Computed values

According to DFT-PBEsol, KNa<sub>2</sub>VSe<sub>4</sub> [No. 121] (remark: doubtful) has a mean high-frequency relative permittivity of 5.708 and a direction-averaged n(0) of 2.389.
According to DFT-r2SCAN, tin carbide [No. 136] (+0.5% [001] uniaxial strain) (remark: doubtful) has a mean high-frequency relative permittivity of 8.922 and a direction-averaged n(0) of 2.987.
At the DFT-PBEsol level, ZrTiN<sub>2</sub>O [No. 12] (remark: doubtful) shows a mean high-frequency relative permittivity of 10.75 and a direction-averaged n(0) of 3.279.
At the DFT-PBEsol level, K<sub>2</sub>SiN<sub>2</sub> [No. 139] (remark: doubtful) shows a mean high-frequency relative permittivity of 3.484 and a direction-averaged n(0) of 1.867.
At the DFT-PBEsol level, CdIn<sub>2</sub>SiN<sub>4</sub> [No. 121] (remark: doubtful) shows a mean high-frequency relative permittivity of 7.140 and a direction-averaged n(0) of 2.672.
According to SG4, Ba<sub>3</sub>Be<sub>3</sub>AsP<sub>2</sub>H<sub>3</sub> [No. 146] has a mean high-frequency relative permittivity of 9.489, a direction-averaged n(0) of 3.080 and a Δn (n<sub>e</sub> − n<sub>o</sub>) of -0.151.
At the DFT-PBEsol level, Fr<sub>2</sub>BaSrF<sub>6</sub> [No. 225] shows a mean high-frequency relative permittivity of 2.396, a direction-averaged n(0) of 1.548 and a Δn (n<sub>e</sub> − n<sub>o</sub>) of 0.000.
According to DFT-PBEsol, BaCd2O3 [P-3m1] (remark: doubtful) has a mean high-frequency relative permittivity of 5.905 and a direction-averaged n(0) of 2.430.